Simulation summary

1. gaseous GeS⁺, doublet, cation of: germanium monosulfide: ωB97X-D3(BJ) Ge-S distance 2.148 Å
2. gaseous Ge(SH)3⁻, singlet, anion of: tris(sulfanyl)germanium: ωB97X-D3(BJ) Ge-S distance (center to ligand) 2.343 Å, smallest S-Ge-S angle 92 degrees, largest S-Ge-S angle 100 degrees
3. third intermediate in the aqueous oxidation of the Ge-S bond of GeH2(OH)-SGeH3 (a cluster model of GeS2) by Br2, 3 further explicit waters, etchant at 1 mol/L, multistep oxidation; at this point: with the bond broken and a new group on the center: B3LYP-D4/C-PCM Ge-S distance (bond to the leaving group) 5.595 Å
4. first transition state in the aqueous cleavage of the Ge-S bond of Ge(OH)3-SGeH3 (a cluster model of sulfur-passivated germanium) by HCl, 3 further explicit waters, etchant at 1 mol/L, its parts already together, associative path; at this point: Ge-Cl forms and H transfer: B3LYP-D4/C-PCM Ge-S distance (bond to the leaving group) 2.434 Å, magnitude of the imaginary frequency 174 cm-1, Ge-Cl distance (forming bond) 2.358 Å, angle between the forming bond and the bond to the leaving group 177 degrees
5. second intermediate in the aqueous cleavage of the Ge-S bond of Ge(OH)3-SGeH3 (a cluster model of sulfur-passivated germanium) by H2O2 (keeping its O-O bond), 3 further explicit waters, etchant at 1 mol/L, associative path; at this point: adduct: B3LYP-D4/C-PCM Ge-S distance (bond to the leaving group) 2.698 Å
6. the transition state in the aqueous cleavage of the Ge-S bond of GeH2(OH)-SGeH3 (a cluster model of GeS2) by H3PO4, 3 further explicit waters, etchant at 1 mol/L, direct path with no adduct; at this point: Ge-O forms, Ge-S breaks and 2 H transfers: B3LYP-D4/C-PCM Ge-S distance (bond to the leaving group) 2.769 Å, magnitude of the imaginary frequency 987 cm-1, Ge-O distance (forming bond) 1.931 Å, angle between the forming bond and the bond to the leaving group 173 degrees
7. second activated complex formed as HF splits the germanium–sulfur bond of GeH2(OH)-SGeH3 (a cluster mimicking GeS2) in aqueous solution, 3 further explicit waters, etchant at 1 mol/L, associative path; at this point: Ge-S breaks and H transfer: B3LYP-D4/C-PCM Ge-S distance (bond to the leaving group) 3.011 Å, magnitude of the imaginary frequency 990 cm-1
8. gaseous Ge(SH)2⁺, doublet, cation of: bis(sulfanyl)germanium: ωB97X-D3(BJ) Ge-S distance (center to ligand) 2.138 Å, S-Ge-S angle 116 degrees